HSE06 on r2SCAN geometries gives a Ga atom (bonded to 4 O; 3.73 Å from the defect) at interstitial H (charge -1; as a hydroxyl; nearest metals Ga at 2.4 Å, In at 2.5 Å, Zn at 2.5 Å, In at 2.8 Å and In at 2.8 Å) in a-InGaZnO4 (cooling rate 270 K/ps) (remark: such values missed their lab check; a learned potential made the glass; metals trap two of the electrons, and in HSE06 such forms are almost never as stable as charge +1; includes a lasting rearrangement of the glass) a C_Q(⁷¹Ga) of -17.9 MHz.